Computed values

Formula; Space group; System; Method; Remark; Result
Fe₂Rh₃In; No. 164; under biaxial strain of -0.5% in the (112̄0) plane; DFT-PBEsol; -; "electronic DOS in a window of about ±0.2 eV centered on the Fermi energy 1.025 states/eV per atom; electron spin polarization in an energy window around EF -79.67 %; largest on-site spin moment 3.141 μ_B; strain energy per atom 0.716 meV per atom; average in-plane stress (σxx + σyy)/2 (tensile > 0) -1.601 GPa"
ZrNbN₂; No. 166; -; DFT-PBE; doubtful: it includes the strain energy of another functional's geometry; total energy with respect to the P3m1-ordered phase -11.96 meV per atom
CrNbS₄; No. 187; under an applied pressure of 8 GPa; DFT (LDA); doubtful; electronic DOS in a window of about ±0.2 eV centered on the Fermi energy 0.440 states/eV per atom
CaZn₃O₄; No. 25; -; DFT-PBEsol; doubtful: it relaxed to a cell whose proportions differ from the given one's by over 8%; "hole conductivity effective mass (directional harmonic mean) 4.142 m_0; total energy with respect to the I4̄2m-ordered phase 12.34 meV per atom"
SnGe₃S₂Se₂; No. 6; uniaxial strain ε = +1.2% along [010]; rev-vdW-DF2; -; "hole conductivity effective mass (directional harmonic mean) 0.476 m_0; strain energy per atom 0.540 meV per atom; uniaxial tensile stress (negative in compression) 0.647 GPa"
GaAlP₂; No. 8; uniaxial strain ε = +1.2% along [010]; GFN1-xTB (tight binding); -; "strain energy per atom 0.985 meV per atom; uniaxial tensile stress (negative in compression) 1.197 GPa"
alpha-GeTe; -; under biaxial strain of +1.6% in the (0001) plane; DFT-PBE; -; "strain energy per atom 3.577 meV per atom; average in-plane stress (σxx + σyy)/2 (tensile > 0) 1.354 GPa"
Th3Ge2; P4/mbm; -; DFT (LDA); -; electronic DOS in a window of about ±0.2 eV centered on the Fermi energy 0.912 states/eV per atom
Cu₂Cr₂PAs; No. 99; -; DFT (LDA); -; "electronic DOS in a window of about ±0.2 eV centered on the Fermi energy 0.570 states/eV per atom; electron spin polarization in an energy window around EF -1.30 %; largest on-site spin moment 2.176 μ_B"
FeNiS₄; No. 10; uniaxial strain ε = -0.5% along [100]; DFT (LDA); -; "electronic DOS in a window of about ±0.2 eV centered on the Fermi energy 0.562 states/eV per atom; strain energy per atom 0.261 meV per atom; uniaxial tensile stress (negative in compression) -1.077 GPa"
In3PAs2; Imm2; -; DFT-PBEsol; -; frequency of the lowest Γ-point optical mode (negative values denote imaginary frequencies) 53.51 cm⁻¹
Cs₂MnTe₂; No. 72; uniaxial strain ε = -3% along [010]; SCAN; -; largest on-site spin moment 4.396 μ_B